With PBE+D3(BJ), we obtain for HfSe4Ti (P-3m1) a lattice constant a of 3.606 Å and a lattice constant c of 11.89 Å. Calculations on C2GeSi5 (I-42m) with GGA-PBEsol (remark: doubtful) yield an energy of mixing from Ge3C and Si3C in the P-4m2 structure of -20.55 meV/atom. With r2SCAN+D3(BJ), we obtain for a nanosheet of SSeSn (C2/m) (1-layer-thick film) (remark: doubtful) a mean electron effective mass of 0.34 m_e. Calculations on a nanosheet of Br4HgMg with GGA-PBEsol yield an electron affinity of 4.92 eV. Calculations on TiGeSi (F222) with DFT-LDA yield a density of states within about 0.4 eV of the Fermi level of 0.385 states/eV per atom. With GGA-PBE, we obtain for a neutral S interstitial in galena (PbS) (Fm-3m) (32-atom cell) a largest shift of a host atom of 0.998 Å. With SCAN, we obtain for tantalum substituting for niobium (Ta_Nb) in CNNbW (P3m1) (x_Ta = 25%) a density of states within about 0.4 eV of the Fermi level of 0.222 states/eV per atom. Calculations on a neutral antimony-on-gallium antisite (Sb_Ga) in Al4GaSb5 (Cm) (50-atom cell, chemical potentials of the pure elements) with DFT-LDA (remark: doubtful: it includes the strain energy of another functional's geometry) yield a formation energy of 1.49 eV.